Formula  Symmetry  Functional  Energy by which the lowest direct gap exceeds the band gap with the DD-r2SCANH functional [eV]
Cs2BrCl5  P2/m  DD-r²SCANH with spin-orbit coupling  0.13
HfBiSbO₆  P312  DD-r²SCANH with spin-orbit coupling  0.26
Rb₂O₂ (rubidium peroxide)  Immm  DD-r²SCANH with spin-orbit coupling  0.09
AlHgLaSe₄  Ama2  DD-r²SCANH with spin-orbit coupling  0.41
TaCsTeO₆  P312  DD-r²SCANH with spin-orbit coupling  0.00
AgCs₂PS₄  C2  DD-r²SCANH with spin-orbit coupling  0.14
K2SnAs2  Ibam  DD-r²SCANH with spin-orbit coupling  0.05
YAgS2  P-421m  DD-r²SCANH with spin-orbit coupling  0.00